Simulation summary

With DFT-LDA, we obtain for BeCu2GeTe4 (I-42m) a density of states within about 0.4 eV of the Fermi energy of 0.276 states/eV per atom.

With DFT-LDA, we obtain for Zr<sub>2</sub>Mo<sub>2</sub>C<sub>3</sub> (R-3m) a density of states within about 0.2 eV of the Fermi energy of 0.390 states/eV per atom.

With GGA-PBEsol, we obtain for NaCaLaF<sub>6</sub> (P3) ((0001) in-plane biaxial strain of -2%) (remark: without LO-TO splitting) a highest optical phonon frequency at Γ of 413 1/cm.

Calculations on Ta3V2CN4 (P-6m2) with HSE (remark: doubtful: it includes the strain energy of another functional's geometry) yield an E<sub>f</sub> of -1.04 eV atom⁻¹.

Calculations on ordered In<sub>0.5</sub>Al<sub>1.5</sub>NAs (P3m1) ((11-20) in-plane biaxial strain of -0.5%) with AM05 yield a density of states within about 0.2 eV of the Fermi energy of 0.079 states/eV per atom.

Calculations on ordered Na<sub>0.5</sub>Li<sub>0.5</sub>InO<sub>2</sub> (I-4) with r²SCAN (remark: doubtful: the cell and its end members may not have kept one structure) yield a formation energy referenced to the I-42d phases of NaInO<sub>2</sub> and LiInO<sub>2</sub> of 20.35 meV/atom.

Calculations on ordered Rb<sub>2</sub>PdAs<sub>1.5</sub>P<sub>0.5</sub> (Pm) with r²SCAN yield an average distance from P to its 3 nearest neighbors of 2.350 Å and an average distance from As to its 3 nearest neighbors of 2.472 Å.

With PBEsol+D3, we obtain for Ba<sub>2</sub>AuP (Fm-3m) ((111) in-plane biaxial strain of +1.5%) an atomic volume of 29.3 Å^3/atom.

Calculations on wurtzite boron phosphide with DFT-LDA yield a calculated band gap of 0.99 eV. In experiments on BP (F-43m), the band gap is 2.0 eV (298 K).

With r²SCAN, we obtain for ordered Hf<sub>0.5</sub>Ti<sub>0.5</sub>MoSi<sub>2</sub> (Pm) an atomic volume of 14.9 Å^3/atom.

Calculations on cubic titanium trifluoride with r2SCAN+rVV10 yield a magnetic moment per atom of 0.25 μB/atom.

Calculations on V6WPt (I4/mmm) with HSE yield a calculated band gap of 0.00 eV.

With PET-OMat-S (machine-learned potential), we obtain for ordered Mg<sub>0.5</sub>Zn<sub>0.5</sub>O (P4/nmm) an atomic volume of 9.9 Å^3/atom.

With r²SCAN, we obtain for Sn<sub>7</sub>Se<sub>5</sub>Te<sub>2</sub> (R-3m) (shear strain of +2.25% between the [11-20] and [0001] directions) an energy difference ΔE with respect to the unstrained lattice of 2.103 meV/atom and a shear stress σ<sub>s</sub> of 1.046 GPa.

With PBEsol+DMFT, we obtain for Ta<sub>2</sub>WTi (F-43m) a largest persistent d-electron local moment in the paramagnet of 0.197 μ_B, a largest instantaneous d-shell magnetic moment of 1.606 μ_B and a quasi-particle mass in units of the bare band mass of 1.060.

With GGA-PBEsol, we obtain for CaCu<sub>2</sub>Ag<sub>2</sub> (I4/mmm) a bulk resistivity × MFP, basal plane of 13.60 10⁻¹⁶ Ω m², a ρλ along the c-axis of 11.01 10⁻¹⁶ Ω m², a ν (Hill average) of 0.380, an isotropic aggregate V<sub>P</sub> of 3.949 km/s, a polycrystalline shear wave velocity of 1.734 km/s and a Debye temperature from elastic constants of 221.9 K.